Simulation summary

Calculations on Sr₄PdPt in P4/mmm, no. 123 with DFT (r2SCAN) yield a mean Bader charge on strontium atoms of 1.19 e, a mean Bader charge on palladium atoms of -2.28 e and a mean Bader charge on platinum atoms of -2.48 e.

With DFT (r2SCAN), we obtain for CaPdAgIn in F-43m, no. 216 a CIE L* of 90, an a* coordinate in CIELAB color space of -1, a b* value of 25 and a CIELAB chroma C* of 25.

Calculations on ordered FrI₀.₅Cl₀.₅ in R-3m, no. 166 with r2SCAN+rVV10 shifted to the HSE06 gap yield an optical absorption edge at 1 μm⁻¹ (direct transitions only) of 4.66 eV, a theoretical absorption onset relative to the band gap of 0.05 eV, an optical absorption edge at 10 μm⁻¹ (direct transitions only) of 5.55 eV, a direct optical absorption coefficient α at λ = 589 nm of 0.00 per μm and an ideal solar cell efficiency for a 0.5 μm thick absorber with direct absorption only of 0.0 %.

Calculations on K₃TbGe₃O₈(OH)₂ in Pnma, no. 62 with DFT (r2SCAN) yield a K 3p electron count per atom (filled states) of 6.0, a DOS-weighted average of E − E_VBM over occupied K 3p states of -11.33 eV, a Tb 5d electron count per atom (filled states) of 1.2, a DOS-weighted average of E − E_VBM over occupied Tb 5d states of -1.93 eV, a Ge 4s electron count per atom (filled states) of 0.6 and a DOS-weighted average of E − E_VBM over occupied Ge 4s states of -6.60 eV.

Calculations on Li₃Ni₂(CO₃)₄ in P1, no. 1 with r2SCAN+U yield a volume per atom of 11 Å^3/atom.

With r2SCAN+rVV10, we obtain for C₁₅H₁₃ClN₂O₂S in P-1, no. 2 a volume per atom of 10 Å^3/atom.

With DFT (r2SCAN), we obtain for RuPtAl₂ in P4/mmm, no. 123 an elastic modulus c11 of 323 GPa, an elastic modulus c12 of 186 GPa, an elastic modulus c13 of 135 GPa, an elastic modulus c33 of 396 GPa, an elastic modulus c44 of 109 GPa and an elastic modulus c66 of 125 GPa.

Calculations on RbBi₂Br₇ in P-1, no. 2 with r2SCAN+rVV10 yield a ΔEf of -1.1 eV atom⁻¹.

Calculations on Y₃Mg₃Ir₂Pd in P-62m, no. 189 with DFT (r2SCAN) yield a Mg–Pd nearest-neighbor distance of 2.70 Å, a Mg–Ir nearest-neighbor distance of 2.82 Å and an Y–Ir nearest-neighbor distance of 2.98 Å.

Calculations on Li₂PuF₈ in I4/mmm, no. 139 with r2SCAN+U yield a mean Bader charge on lithium atoms of 0.94 e, a mean Bader charge on plutonium atoms of 3.07 e and a mean Bader charge on fluorine atoms of -0.62 e.

With DFT (r2SCAN), we obtain for Ba₄Co₃NbO₁₂ in P1, no. 1 a Weiss constant θ of 14 K.

With DFT (r2SCAN), we obtain for YIrB4 in Cmmm a real part of the dielectric function at 633 nm of 8.7 and an ε″(633 nm) of 7.0.

Calculations on TlReCl₆ in R-3, no. 148 with r2SCAN+rVV10 yield a Tl 6s projected DOS at the Fermi level (states/eV per Tl atom) of 0.088, a Tl 6p projected DOS at the Fermi level (states/eV per Tl atom) of 0.057, a Re 5d projected DOS at the Fermi level (states/eV per Re atom) of 2.15 and a Cl 3p projected DOS at the Fermi level (states/eV per Cl atom) of 0.38.

With DFT (r2SCAN), we obtain for Fe4CoRh in C2/m a Fe 3d electron count per atom (filled states) of 6.6, a mean energy of the filled iron 3d states measured from the Fermi level of -3.11 eV, a Co 3d electron count per atom (filled states) of 7.8, a mean energy of the filled cobalt 3d states measured from the Fermi level of -2.79 eV, a Rh 4d electron count per atom (filled states) of 8.4 and a mean energy of the filled rhodium 4d states measured from the Fermi level of -3.30 eV.

Calculations on ReCl₅ in P2₁/c, no. 14 with r2SCAN+rVV10 yield a Fermi-level density of states of 0.49 per eV per atom.

With DFT (r2SCAN), we obtain for K2Zn(SeO4)2·6H2O in P21/c a distance to the convex hull of 0.0 meV/atom, an energy of cohesion of 3.63 eV atom⁻¹ and a density of 2.61 g/cc.